Computed values

We ran HSE06 on N on O's site next to S on O's site in β-Ga2O3 (C2/m) (charge 0, spin 1/2, on the O site with 3 Ga at a mean 1.91 Å and the O site with 3 Ga at a mean 1.87 Å, about C1 symmetry, nucleus: N with 3 Ga at 1.86 to 1.94 Å, part of the defect and with the most spin) (remark: this charge is never the stable one) and found that its ¹⁴N HFC principal value Aii (lowest in magnitude) is -7.49 MHz, its principal component of A(¹⁴N) with the second-largest magnitude is -7.57 MHz, its A(¹⁴N) principal value (largest in magnitude) is 115 MHz and its core-polarization correction to the ¹⁴N Fermi-contact hyperfine coupling is -41.5 MHz. We ran HSE06 on substitutional platinum on the gallium site in wurtzite gallium nitride (P63mc, hexagonal) (charge +2, spin 1/2, about Cs symmetry, nucleus: N with 3 Ga at 1.97 to 2.02 Å and 1 Pt at 1.98 Å, 1.98 Å from the atom with the most spin, mean of 2 alike) and found that its ¹⁴N HFC principal value Aii (lowest in magnitude) is 4.79 MHz, its principal component of A(¹⁴N) with the second-largest magnitude is 7.17 MHz, its A(¹⁴N) principal value (largest in magnitude) is 38.5 MHz and its core-polarization correction to the ¹⁴N Fermi-contact hyperfine coupling is -10.1 MHz. When a pair made of substitutional boron on the aluminum site and a nitrogen self-interstitial in wurtzite aluminum nitride (P63mc, hexagonal) (charge 0, spin 1/2, about Cs symmetry, nucleus: N with 1 N at 1.36 Å and 3 Al at 1.88 to 1.94 Å, 1.36 Å from the atom with the most spin) is calculated with HSE06, the ¹⁴N HFC principal value Aii (lowest in magnitude) is -8.10 MHz, the principal component of A(¹⁴N) with the second-largest magnitude is -8.79 MHz, the A(¹⁴N) principal value (largest in magnitude) is 32.1 MHz and the core-polarization correction to the ¹⁴N Fermi-contact hyperfine coupling is -12.7 MHz. We ran HSE06 on a nitrogen-on-boron antisite defect in c-boron nitride (charge -1, spin 1/2, about Cs symmetry, nucleus: N with 2 N at 1.43 Å, part of the defect, 1.9 Å from the atom with the most spin) and found that its ¹⁴N HFC principal value Aii (lowest in magnitude) is 272 MHz, its principal component of A(¹⁴N) with the second-largest magnitude is 278 MHz, its A(¹⁴N) principal value (largest in magnitude) is 331 MHz and its core-polarization correction to the ¹⁴N Fermi-contact hyperfine coupling is -14.4 MHz. We ran HSE06 on N on O's site next to N on O's site in Si2N2O (Cmc21) (charge +1, spin 1/2, about Cs symmetry, nucleus: N with 1 N at 1.37 Å and 2 Si at 1.84 Å, part of the defect, 1.37 Å from the atom with the most spin) and found that its ¹⁴N HFC principal value Aii (lowest in magnitude) is -3.53 MHz, its principal component of A(¹⁴N) with the second-largest magnitude is -3.79 MHz, its A(¹⁴N) principal value (largest in magnitude) is 60.7 MHz and its core-polarization correction to the ¹⁴N Fermi-contact hyperfine coupling is -21.1 MHz. When a pair made of substitutional nitrogen on the oxygen site and substitutional nitrogen on the oxygen site in IGZO (InGaZnO4) (P2/m, monoclinic) (Ga and Zn ordered in rows, charge -1, spin 1/2, on the O site with 2 Ga and 2 Zn at a mean 2.03 Å and the O site with 2 Ga and 2 Zn at a mean 2.03 Å, about C1 symmetry, nucleus: N with 2 Ga at 1.86 to 1.87 Å and 2 Zn at 1.94 to 2.07 Å, part of the defect, 3.32 Å from the atom with the most spin) is calculated with HSE06, the ¹⁴N HFC principal value Aii (lowest in magnitude) is 0.17 MHz, the principal component of A(¹⁴N) with the second-largest magnitude is -0.59 MHz, the A(¹⁴N) principal value (largest in magnitude) is -0.70 MHz and the core-polarization correction to the ¹⁴N Fermi-contact hyperfine coupling is -0.19 MHz. We ran HSE06 on a pair made of substitutional aluminum on the zirconium site and substitutional nitrogen on the oxygen site in ordered Hf0.5Zr0.5O2 (Pc, monoclinic) (polar orthorhombic phase, Hf and Zr in alternate (001) planes, charge -1, spin 1/2, on the O site with 1 Hf and 2 Zr at a mean 2.11 Å, about C1 symmetry, nucleus: N with 1 Al at 1.97 Å, 1 Hf at 2.22 Å and 1 Zr at 2.25 Å, part of the defect and with the most spin) and found that its ¹⁴N HFC principal value Aii (lowest in magnitude) is -15.0 MHz, its principal component of A(¹⁴N) with the second-largest magnitude is -15.8 MHz, its A(¹⁴N) principal value (largest in magnitude) is 98.3 MHz and its core-polarization correction to the ¹⁴N Fermi-contact hyperfine coupling is -38.7 MHz. When Al on Si's site next to B on Si's site in beta-Si3N4 (P63/m) (charge -1, spin 1/2, about Cs symmetry, nucleus: N with 3 Si at 1.73 to 1.75 Å, 2.84 Å from the atom with the most spin, mean of 2 alike) is calculated with HSE06, the ¹⁴N HFC principal value Aii (lowest in magnitude) is 0.80 MHz, the principal component of A(¹⁴N) with the second-largest magnitude is 0.81 MHz, the A(¹⁴N) principal value (largest in magnitude) is 11.9 MHz and the core-polarization correction to the ¹⁴N Fermi-contact hyperfine coupling is -3.52 MHz.